compound; case; theory; remark; lattice thermal conductivity reduction at 300 K [%]; additional thermal resistivity at 300 K [m K/kW]
beta-silicon carbide; Au(i) defect, defect charge +1, concentration 1e20 cm⁻³, carrier-phonon scattering not included; PBEsol (partly with r²SCAN force constants) + T-matrix and Boltzmann transport; "the same calculation in r2SCAN missed its lab check on dopants that give free carriers; the defect's scattering is probably a little low; from a small supercell, whose images affect the defect strongly"; 76; 6.4